First-principles data

[PBEsol on HSE06 geometries] rutile GeO2 in P42/mnm, Y on Ge's site, charge +1, spin 1, about C2v symmetry, nucleus: O with 3 Ge at 1.87 to 1.92 Å, 2.55 Å from the atom with the most spin, mean of 4 alike (remark: not a gapped ground state in this method): ¹⁷O isotropic hyperfine coupling constant = -1.04 MHz, A_dip(¹⁷O) (A∥ = A_iso + 2A_dip) = -4.01 MHz, e²qQ/h for ¹⁷O = 6.94 MHz, ∫(ρ↑ − ρ↓) dV over the atom's Voronoi cell = 0.048 electrons
[ωB97M-V//r²SCAN+rVV10] BCl₃ adsorbed on α-cristobalite SiO₂(101) with 4.9 NH₂ per nm², coverage 0.61 per nm², intact (remark: not checked against measurements; the surface is metastable, as it has a lower form): adsorption energy (negative if bound) = -1.64 eV
[r²SCAN+rVV10] single Mo atom adsorbed on Al(111) at a biaxial strain of −3% (remark: functionals disagree on its spin): d_TS(ad–Al), shortest, lowest-barrier hop = 2.41 Å, perpendicular height at the transition state for the most favourable hop, referenced to the clean surface's highest atom = 1.75 Å, absolute Hirshfeld spin moment of the adatom at the saddle point of the easiest hop = 2.44 Bohr magnetons
[PBEsol ΔSCF on r²SCAN+rVV10 geometries] uncovered (111) face of rhodium, surface Rh atom (bonded to 9 Rh, and to Cl and Si of the adsorbate; 0.1 Å above the adsorbate-free surface's top heavy atom) beside the adsorbed product of the step SiCl4 → SiCl3* + Cl*, coverage 1.01 per nm² (remark: its lab check passed, but had no case like this; the product may have lower forms): Rh 3d5/2 core-level binding energy relative to E_F (calibrated against one experimental peak) = 306.93 eV, ΔBE(Rh 3d5/2) vs. the substrate peak = -0.29 eV
[HSE06] α-Al2O3 in R-3c, Ga on Al's site next to Y on Al's site, charge -1, spin 1/2, about C1 symmetry, nucleus: Y with 6 O at 2.03 to 2.34 Å, part of the defect, 2.75 Å from the atom with the most spin (remark: this charge is never the stable one; the isotropic part lacks core polarization): smallest-magnitude principal component of A(⁸⁹Y) = -15.9 MHz, ⁸⁹Y HFC principal value (middle in magnitude) = -17.5 MHz, largest-magnitude principal value of the ⁸⁹Y hyperfine tensor = -22.6 MHz
[ωB97M-V/SMD//B3LYP-D4] reaction in water of the H₂F₃⁻ anion with the silicon nitride model compound SiF₃-NHSiH₃ to break the Si–N bond, 3 further explicit waters, etchant at 1 mol/L, a second alternative to the lowest path found, associative path (remark: this method missed its lab check; rough, as a constrained structure stands in for a saddle; ωB97M-V's Si-N barriers are far below those from measured etch rates): Δ‡G at 25 °C (greatest increase from the reactants or any preceding local minimum) = 38.6 kJ/mol
[r²SCAN with semicore states] amorphous gallium-zinc oxide (2:1 Ga:Zn), O atom (bonded to 3 Ga at 1.84 to 2.00 Å), defect-free, quenched sample 8 (remark: such values missed their lab check; a learned potential made the glass): NQCC C_Q for ¹⁷O = 4.39 MHz
[LAK on r²SCAN geometries] amorphous InGaZnO_x (In/Ga/Zn molar ratio 1/3/6), H atom (neighbours Zn at 1.57 Å (which has 3 O), Zn at 1.88 Å (4 O); nearest O at 2.35 and 2.83 Å) at interstitial H (charge -1; as H on metal; nearest metals Zn at 1.6 Å, Zn at 1.9 Å, Zn at 2.7 Å, Ga at 2.9 Å and Zn at 3.3 Å) (remark: such values missed their lab check, which had only other elements; a learned potential made the glass; usually not the lowest form at this charge; includes a lasting rearrangement of the glass): NQCC C_Q for ²H = 0.068 MHz, electric-field-gradient (EFG) asymmetry η = 0.32
[r²SCAN-D4//ωB97X-D3(BJ)] association complex formed by InH(CH₃)₂ and AlH₃ in the gas phase before they exchange ligands to yield InH₂(CH₃) and AlH₂(CH₃), singlet (remark: not checked against measurements): relative enthalpy at 298 K (vs. separated reactants) = -132.4 kJ/mol
[rev-vdW-DF2] HCHO* → HCO* + H* on acac-precovered Mo(110) (2.3 acac/nm²), 1.75 nm² cell, acac: acetylacetonate (remark: this method missed its lab check on clean surfaces' barriers; the layer has a lower arrangement that the search missed; the clean surface's cell may differ in width): change in apparent activation energy relative to the clean surface, both measured from the gas phase = 0.29 eV
[one-shot HSE06 on r²SCAN+rVV10 orbitals and geometries] a free-standing (10-10) film of 4 cation layers cut from hexagonal (P-3m1) La2O3, indexed on a 3.9 × 3.9 × 6.1 Å cell, 2×1 cell, with 5 H2O taken up on each face per 48 Å² cell (remark: not checked against measurements): energy relative to bulk hexagonal (P-3m1) phase and free H₂O at 0 K = -333.4 meV per cation
[r2SCAN] wurtzite AlN alloyed with Be and Ti at 4.17% and 4.17% of the cation sites, respectively, stress-free, one quasi-random Al44Be2Ti2N48 cell, single domain (remark: not checked against measurements): 33 component of the piezoelectric stress tensor e = 1.50 C m⁻², 31 component of the piezoelectric stress tensor e = -0.51 C m⁻², 15 component of the piezoelectric stress tensor e = -0.24 C m⁻², effective e31 of a clamped film = -0.97 C m⁻²
[HSE06] beta-Ga₂O₃, iron–hafnium complex (FeGa–HfGa), charge +1, spin 5/2, on the Ga site with 6 O at a mean 2.00 Å and the Ga site with 6 O at a mean 2.00 Å, about C1 symmetry, nucleus: O with 2 Ga at 1.84 Å and 1 Fe at 1.96 Å, 1.96 Å from the atom with the most spin: ¹⁷O isotropic hyperfine coupling constant = -15.6 MHz, A_dip(¹⁷O) (A∥ = A_iso + 2A_dip) = -1.84 MHz, e²qQ/h for ¹⁷O = 5.98 MHz, EFG asymmetry (V_xx − V_yy)/V_zz = 0.14, ∫(ρ↑ − ρ↓) dV over the atom's Voronoi cell = 0.112 electrons, spin-up minus spin-down s occupation in the atom's PAW sphere = 0.009 electrons
[HSE06 on r²SCAN+rVV10 geometries] polar orthorhombic (Pca21) Hf0.5Zr0.5O2 with Sc on 3.12% of the cation sites and H on 1.56% of the anion sites, stress-free, one quasi-random Zr16Hf15ScO63H cell, lowest unconstrained path found for polarization reversal in 32 formula units (remark: not checked against measurements): energy barrier for polarization reversal = 65.0 meV per formula unit
[harmonic transition-state theory on r²SCAN+rVV10//rev-vdW-DF2] the reaction Ni(CH3CH(CH3)NC(CH3)NC(CH3)CH3)(iPr-amd)* → Ni(iPr-amd)* + CH3CH(CH3)NC(CH3)NC(CH3)CH3* on Al-terminated NiAl(100), iPr-amd: N,N'-diisopropylacetamidinate (remark: the same calculation in rev-vdW-DF2 missed its lab check on barriers; only an estimate, as no saddle converged): log10 of the forward rate constant in s⁻¹ at 200 °C = 5.1, log10 of the forward rate constant in s⁻¹ at 300 °C = 6.4, log10 of the forward rate constant in s⁻¹ at 400 °C = 7.4, base-10 logarithm of the per-site reverse rate constant in s⁻¹ at 300 °C and unit coverages = -6.3
[r²SCAN with semicore states] amorphous In2O3, O atom (bonded to 3 In at 2.09 to 2.15 Å), defect-free, quenched sample 7 (remark: such values missed their lab check; a learned potential made the glass): NQCC C_Q for ¹⁷O = 3.47 MHz
[HSE06 ΔSCF on r²SCAN geometries] non-crystalline InGaZnO₄, O atom (of a hydroxyl; neighbours In at 2.05 Å (which has 6 O), In at 2.12 Å (6 O); H at 0.978 Å; 0.98 Å from the defect) at interstitial H (charge +1; as a hydroxyl; nearest metals Ga at 2.3 Å, In at 2.5 Å, Zn at 2.5 Å, In at 2.8 Å and In at 3.4 Å) (remark: a learned potential made the glass; includes a lasting rearrangement of the glass; without the cell's charged background, about 0.2 eV higher per unit of positive charge): XPS chemical shift ΔE_b of the O 1s level relative to its mean in the defect-free film = 0.55 eV
[r²SCAN+rVV10] bare GaSb(110) surface, reaction In(CH3)3(g) → In(CH3)2* + CH3* (dissociative adsorption; In(CH3)2 goes to the Sb atom and CH3 to the Ga atom) at two bonded surface atoms (bare Ga and bare Sb), 1.58 nm² cell (remark: this method missed its lab check on barriers; no saddle was found; the barrier from the intact adsorbed state is unknown): ΔE‡ (from the start of the path) = 0.00 eV
[RPBE//rev-vdW-DF2] SiH₃CH₃* on Si-terminated C54-TiSi₂(111) precovered by I* at 5.9 nm⁻², 1.36 nm² cell (remark: the same calculation in rev-vdW-DF2 missed its lab check on clean surfaces; the layer has a lower arrangement that the search missed): adsorption energy E_ads (negative = bound) = 0.34 eV
[r2SCAN] amorphous In-Ga-Zn oxide (In:Ga:Zn = 3:2:1), In atom (with a share of the trapped electrons; neighbours O at 2.10, 2.28 and 2.33 Å; H at 1.86 Å; nearest metal Ga at 2.60 Å; 1.84 Å from the defect) at an O vacancy with one H 2.3 Å away (charge -1; as H on metal; the missing O was bonded to 2 In and 2 Ga; the metals nearest to the vacant site are In at 1.8 Å, Ga at 2.2 Å, In at 2.4 Å, Ga at 2.4 Å and In at 2.8 Å) (remark: a learned potential made the glass; metals trap two of the electrons, and in HSE06 such forms are almost never as stable as charge +1): change in s-orbital occupation in the atomic sphere relative to the same atom in the defect-free structure = 0.21
[PBE0-D3(BJ)/SMD//B3LYP-D4] hydrolysis of the Si–C bond of Si(OH)₃-CH₃ (a low-k organosilicate cluster model) in aqueous solution, 1 further explicit water, in pure water, direct path with no adduct (remark: this method missed its lab check; the change with temperature is unreliable): log10 of the Eyring rate constant per bond (s⁻¹) in pure water at 80 °C = -17.8, log10 of the Eyring rate constant per bond (s⁻¹) in pure water at 160 °C = -13.4
[r²SCAN molecular dynamics] bare m-ZrO₂(1̄11) surface, recoil ejection of Zr from the surface, kick along the outward normal to the Zr atom, which has 6 Zr-O bonds to the surface and lies 0.90 Å below the highest atom, 1.33 nm² cell at 0 K, one trajectory after a recoil of 18.23 eV, the departing fragment being the kicked atoms with any ligands that hung on them, less any that have broken away: normal kinetic energy of the departing fragment at 8.68 fs = 16.38 eV, normal kinetic energy of the departing fragment at 18.25 fs = 13.17 eV, normal kinetic energy of the departing fragment at 27.19 fs = 10.21 eV, normal kinetic energy of the departing fragment at 39.89 fs = 6.45 eV, normal kinetic energy of the departing fragment at 55.11 fs = 3.56 eV, normal kinetic energy of the departing fragment at 77.9 fs = 1.78 eV
[PBEsol] bare W(110), band of the C-O stretch of CO bonded to Mo (the 2nd highest in wavenumber of 3 such; one mode per cell) at the reacting site after the step Mo(CO)6 → Mo(CO)5* + CO*, 1.1 nm² cell (remark: not checked against measurements; the product may have lower forms): I_IR per cell (E ⊥ surface) = 0.1 km/mol
[RPBE ΔSCF on r²SCAN+rVV10 geometries] clean (100) surface of TiN, N atom (in C2H6N; bonded to 2 C, and to 2 Ti of the surface) of the adsorbed product of the step Hf(NMe2)3* → Hf(NMe2)2* + NMe2* (earlier: Hf(NMe2)4 dissociates at its bond to NMe2), coverage 0.86 per nm² (remark: its lab check passed, but had no case like this; the program warned about the relaxation's electronic state; the product may have lower forms): N 1s core-level binding energy relative to E_F (calibrated against one experimental peak) = 397.82 eV, ΔBE(N 1s) vs. the substrate peak = 0.60 eV